{"formula": "cubic Y2O3", "sg": "No. 206", "case": "Al-for-Y substitution neighboring an O vacancy defect, charge -2, C1 symmetry, local vibrational mode: the 2nd highest of 2, mainly a stretch of O-Al", "xc": "HSE06 at r2SCAN's lattice", "remark": "its lab check passed, but had no case like this; may lie within the host's longitudinal optical band", "harmonic wavenumber [cm-1]": 633}
{"formula": "α-cristobalite SiO2(101) with a single-silanol density of 4.9 nm⁻²", "case": "band of the bend of OH bonded to Si (the highest in wavenumber of 4 such; one mode per cell) at the reacting site after the step O-H* + Si(nPr)(OMe)3 → O-Si(nPr)(OMe)2* + MeOH, 1.6 nm² cell", "xc": "DFT-PBEsol", "remark": "such values missed their lab check in r2SCAN+rVV10; the product may have lower forms", "harmonic wavenumber [cm-1]": 1067}
{"formula": "unpassivated Ge(100) reconstructed into asymmetric dimers with p(2×2) periodicity", "case": "gain peak (mostly the rock of CH3 bonded to N) in the infrared difference spectrum (after less before, reacting groups only, field normal to the surface, 20 cm-1 line width) of the step SiMe3(NMe2) → SiMe3* + NMe2*, 1.3 nm² cell", "xc": "r2SCAN+rVV10", "remark": "the product may have lower forms", "harmonic wavenumber [cm-1]": 1145}
{"formula": "amorphous InGaZnO4 with 6.9 OH per nm²", "case": "band of the bend of OH bonded to Mo (mixed with the torsion of OH bonded to Mo; one mode per cell) at the reacting site after the step O-MoO2Cl* + H2O → O-MoO2(OH)* + HCl (earlier: MoO2Cl2 binds at O-H and loses Cl as HCl), 1.2 nm² cell", "xc": "rev-vdW-DF2", "remark": "such values missed their lab check in r2SCAN+rVV10; one small patch, and a learned potential made the glass; the product may have lower forms", "harmonic wavenumber [cm-1]": 1095}
{"formula": "clean (001) facet of m-WO3", "case": "band of the W-O stretch of O bonded to Hf and W (one mode per cell) at the reacting site after the step HfCl4 → HfCl3* + Cl*, 1.1 nm² cell", "xc": "rev-vdW-DF2", "remark": "such values missed their lab check in r2SCAN+rVV10; the product may have lower forms", "harmonic wavenumber [cm-1]": 779}
{"formula": "Si(100)-(2×1), with one H on each dimer atom", "case": "band of the C-C stretch of CH3 bonded to C (mixed with the N-C stretch of CH2 bonded to C and N; the 3rd highest in wavenumber of 3 such; 2 modes per cell) at the reacting site after the step Si-H* + Hf(NEtMe)4 → Si-Hf(NEtMe)3* + HNEtMe, 1.2 nm² cell", "xc": "r2SCAN+rVV10", "remark": "the product may have lower forms", "harmonic wavenumber (intensity-weighted mean) [cm-1]": 900, "harmonic wavenumber with D in place of H [cm-1]": 742}
{"formula": "pristine Ru(0001) slab", "case": "band of the C-H stretch of CH3 bonded to C (the higher in wavenumber of 2 such; one mode per cell) at the reacting site after the step AlMe2(OiPr) → AlMe(OiPr)* + Me*, 1.0 nm² cell", "xc": "DFT-PBEsol", "remark": "such values missed their lab check in r2SCAN+rVV10; the product may have lower forms", "harmonic wavenumber [cm-1]": 2977}
{"formula": "hydroxylated α-Al2O3(0001) (15.3 bridging OH/nm²)", "case": "band of the antisymmetric Hf-O stretch of O bonded to two Al and Hf (mixed with the skeletal bend at Al bonded to six O; the higher in wavenumber of 2 such; one mode per cell) at the reacting site after the step O-H* + (O)2HfCl2* → (O)3HfCl* + HCl (earlier: HfCl4 binds at O-H and loses Cl as HCl, then the grafted group loses Cl as HCl to another O-H), 1.4 nm² cell", "xc": "rev-vdW-DF2", "remark": "such values missed their lab check in r2SCAN+rVV10; the product may have lower forms; less sure, as it couples to atoms that were held", "harmonic wavenumber [cm-1]": 775}
{"formula": "4H-SiC", "case": "Be-for-Si substitution, 4H polytype, charge -2, C3v symmetry, local vibrational mode: the 2nd highest of 3, mostly of atoms other than the defect's Be, in a phonon gap", "xc": "DFT-r2SCAN", "remark": "its lab check passed, but had no case like this", "harmonic wavenumber [cm-1]": 657, "harmonic wavenumber (¹³C in place of ¹²C at a C 1.91 Å from the defect's Be) [cm-1]": 647}
{"formula": "hydroxylated m-HfO2(-111) (2.3 terminal OH and 2.3 μ-OH per nm²)", "case": "band of the antisymmetric Si-Cl stretch of Cl bonded to Hf and Si (one mode per cell) at the reacting site after the step O-H* + Si(nPr)Cl3 → O-Si(nPr)Cl2* + HCl, 1.3 nm² cell", "xc": "r2SCAN+rVV10", "remark": "such values missed their lab check in r2SCAN+rVV10; the product may have lower forms", "harmonic wavenumber [cm-1]": 305, "harmonic wavenumber with D in place of H [cm-1]": 292}
{"formula": "hydroxylated h-La2O3(0001) (10.0 OH nm⁻²)", "case": "gain peak (mostly the O-H stretch of weakly hydrogen-bonded OH bonded to three La; the 2nd highest in wavenumber of 3 such) in the infrared difference spectrum (after less before, reacting groups only, field normal to the surface, 20 cm-1 line width) of the step O-H* + HfCl4 → O-HfCl3* + HCl, 1.2 nm² cell", "xc": "r2SCAN+rVV10", "remark": "such values missed their lab check in r2SCAN+rVV10; one of several forms of this termination; the product may have lower forms", "harmonic wavenumber [cm-1]": 3758}
{"formula": "Ir(111)-(2×2)-O (fcc hollow, 1/4 ML)", "case": "band of the C-H stretch of CH bonded to two C and Ru (the higher in wavenumber of 2 such; 8 modes per cell) at the reacting site after the step RuCp2 → C10H9Ru* + H* (RuCp2 dissociates at a C-H bond of a ring), 1.0 nm² cell", "xc": "r2SCAN+rVV10", "remark": "such values missed their lab check in r2SCAN+rVV10; the product may have lower forms", "harmonic wavenumber (intensity-weighted mean) [cm-1]": 3228, "anharmonic wavenumber (Morse estimate) [cm-1]": 3095, "harmonic wavenumber with D in place of H [cm-1]": 2397}
{"formula": "a-Si3N4 surface model with NH2 and NH terminations (areal densities of 4.3 and 4.3 nm⁻², respectively)", "case": "band of the symmetric N-H stretch of hydrogen-bonded NH2 bonded to Si (one mode per cell) at the reacting site after the step N-H* + Hf(NMe2)4 → N-Hf(NMe2)3* + HNMe2, 1.2 nm² cell", "xc": "DFT-PBEsol", "remark": "such values missed their lab check in r2SCAN+rVV10; one small patch, and a learned potential made the glass; the product may have lower forms", "harmonic wavenumber [cm-1]": 3411}
{"formula": "cubic InP", "sg": "No. 216", "case": "Be-for-In substitution neighboring an O-for-P substitution, charge 0, C3v symmetry, local vibrational mode: the 2nd highest of 8, 2-fold degenerate", "xc": "RPBE at r2SCAN's lattice", "harmonic wavenumber (64-site cell, one k-point) [cm-1]": 399}
{"formula": "monoclinic ZrO2", "case": "C-for-O substitution neighboring a Ga-for-Zr substitution, charge +2, at a 3-fold site of O, C1 symmetry, local vibrational mode: the highest of 2", "xc": "RPBE at r2SCAN's lattice", "remark": "its lab check passed, but had no case like this", "harmonic wavenumber [cm-1]": 1182}
{"formula": "rutile SnO2", "sg": "No. 136", "case": "N-for-O substitution neighboring H at an interstitial site, charge 0, Cs symmetry, local vibrational mode: the 3rd highest of 4, a bend or wag of H across its bond to N", "xc": "PBEsol at r2SCAN's lattice", "harmonic wavenumber [cm-1]": 932}